DFT results

orthorhombic Al2As3Ga2P (Amm2), point defect Va_Al^{×} (next to 4 As), 32-atom supercell
functional: DFT-r2SCAN
average outward relaxation of the first-neighbor shell around the defect: -0.173 Å
greatest distance moved by any host atom: 0.204 Å

trigonal Ag3RbTe2 (P-3m1), point defect Va_Ag^{×}, 36-atom supercell
functional: DFT-HSE06
average outward relaxation of the first-neighbor shell around the defect: -0.492 Å
greatest distance moved by any host atom: 0.927 Å

trigonal HgSe2TeZn2 (P3m1), point defect Va_Zn^{×} (next to 1 Se and 3 Te), 24-atom supercell
functional: DFT-r2SCAN
average outward relaxation of the first-neighbor shell around the defect: -0.134 Å
greatest distance moved by any host atom: 0.136 Å

Hf3Zr3CN5 (P3m1), neutral Hf vacancy (site 1 of 3), 36-atom cell
functional: DFT-r2SCAN
average outward relaxation of the first-neighbor shell around the defect: 0.149 Å
greatest distance moved by any host atom: 0.156 Å

cubic Cu4MgPt (F-43m), point defect Cu_Mg^{×}, 24-atom supercell
functional: DFT-r2SCAN
average outward relaxation of the first-neighbor shell around the defect: -0.020 Å
greatest distance moved by any host atom: 0.030 Å

rhombohedral Al2Ga4InP7 (R3m), point defect Va_P^{×} (site 1 of 7), 42-atom supercell
functional: DFT-r2SCAN
average outward relaxation of the first-neighbor shell around the defect: -0.217 Å
greatest distance moved by any host atom: 0.752 Å

triclinic AgAl3Ga4 (P-1), point defect Va_Ga^{×} (12-fold site), 32-atom supercell
functional: DFT-PBEsol
average outward relaxation of the first-neighbor shell around the defect: -0.134 Å

Mg2PbF6 (P-31m), neutral Mg vacancy, 27-atom cell
functional: DFT-r2SCAN
average outward relaxation of the first-neighbor shell around the defect: 0.280 Å
greatest distance moved by any host atom: 0.287 Å

tetragonal ordered BaIn0.5Ga3.5 (P-4m2), point defect Va_Ga^{×} (site 4 of 5), 30-atom supercell
functional: DFT-r2SCAN
average outward relaxation of the first-neighbor shell around the defect: -0.064 Å
greatest distance moved by any host atom: 0.080 Å

cubic AgCl6CrRb2 (Fm-3m), point defect Va_Ag^{×}, 40-atom supercell
functional: DFT-r2SCAN
average outward relaxation of the first-neighbor shell around the defect: 0.051 Å
greatest distance moved by any host atom: 0.290 Å

hexagonal In3Te3Y10 (P-62m), point defect Va_Te^{×}, 32-atom supercell
functional: DFT-r2SCAN
average outward relaxation of the first-neighbor shell around the defect: -0.014 Å
greatest distance moved by any host atom: 0.083 Å

rhombohedral In2Mg2SrZn2 (R-3m), point defect Va_Zn^{×}, 49-atom supercell
functional: DFT-r2SCAN
average outward relaxation of the first-neighbor shell around the defect: -0.077 Å
greatest distance moved by any host atom: 0.089 Å

K3Ta2FeO9 (P-3m1), neutral Fe-on-Ta antisite, 30-atom cell
functional: DFT-r2SCAN
average outward relaxation of the first-neighbor shell around the defect: 0.014 Å
greatest distance moved by any host atom: 0.099 Å

orthorhombic MgO4Ru (Pnc2), point defect Va_Mg^{×}, 24-atom supercell
functional: DFT-r2SCAN
average outward relaxation of the first-neighbor shell around the defect: 0.097 Å
greatest distance moved by any host atom: 0.160 Å

monoclinic Nb5Ta6 (C2/m), point defect Va_Nb^{×} (next to 3 Nb and 5 Ta), 33-atom supercell
functional: DFT-r2SCAN
average outward relaxation of the first-neighbor shell around the defect: -0.108 Å
greatest distance moved by any host atom: 0.190 Å

tetragonal Ge2Hf2Ru (P4/mbm), point defect Va_Ru^{×}, 30-atom supercell
functional: DFT-r2SCAN
average outward relaxation of the first-neighbor shell around the defect: -0.065 Å
greatest distance moved by any host atom: 0.153 Å